{"compound": "Pt2GaSi2", "space_group": "P6_3/mmc, no. 194", "system": "(10-10) surface plane", "method": "r2SCAN meta-GGA", "remark": "on (10−10), next to Si", "r2SCAN dissociative adsorption energy of H2S (adjacent fragments) [eV]": -1.59}
{"compound": "Cu8Mg4Ge4Te15Se", "space_group": "Cm, no. 8", "method": "HSEsol", "theoretical density [g/cm^3]": 5.48, "decomposition energy (negative if stable) [meV atom⁻¹]": 20}